| Crystal | Functional | Remark | Result |
|---|---|---|---|
| amorphous AlBOxNy (Al:B = 53:47, O:N = 85:15) | r2SCAN+rVV10 | a learned potential made the glass | ρ 2.614 g/cc; E-modulus 109.674 GPa; average cation coordination number 3.802; average bond length 1.663 Å; E_form -2.589 eV per atom |
| amorphous Zr67Hf33 oxide | r2SCAN+rVV10 | a learned potential made the glass | ρ 6.859 g/cc; E-modulus 139.741 GPa; average cation coordination number 6.525; average bond length 2.124 Å; E_form -3.682 eV per atom |
| amorphous Ti68Zn18Ta8Al6 oxide | r2SCAN+rVV10 | a learned potential made the glass | ρ 4.605 g/cc; E-modulus 116.348 GPa; average cation coordination number 5.439; average bond length 1.948 Å; E_form -3.049 eV per atom |
| amorphous Si72Ba19Mg9 oxynitride with 59% N | r2SCAN+rVV10 | a learned potential made the glass; this method failed its lab check; its conductivities tend to be low | Allen-Feldman thermal conductivity at 600 K 0.953 W/m-K |